Calculated properties

Ba2WO5 (space group Pnma)
functional: a calculation of effective masses (r2SCAN on HSE06's structure, without spin-orbit coupling)
VB1–VB2 splitting at the VBM: 0.08 eV

orthorhombic HfGeTe4 (space group Cmc21, No. 36)
functional: DFT-r2SCAN
VB1–VB2 splitting at the VBM: 0.26 eV

GaS (space group R-3m)
functional: DFT-r2SCAN
VB1–VB2 splitting at the VBM: 1.57 eV

orthorhombic TiGeTe4 (space group Cmc21, No. 36)
functional: DFT-r2SCAN
VB1–VB2 splitting at the VBM: 0.10 eV

β-PbO (space group Pbcm)
functional: DFT-r2SCAN
VB1–VB2 splitting at the VBM: 0.37 eV

rhombohedral CaBi2Te4 (space group R-3m, No. 166)
functional: DFT-r2SCAN
VB1–VB2 splitting at the VBM: 0.81 eV

Ag2ZnSiO4 (space group Pc)
functional: a calculation of effective masses (r2SCAN on HSE06's structure, without spin-orbit coupling)
VB1–VB2 splitting at the VBM: 0.10 eV

Zn2InPN4 (space group Pmn21)
functional: a calculation of effective masses (r2SCAN on HSE06's structure, without spin-orbit coupling)
VB1–VB2 splitting at the VBM: 0.36 eV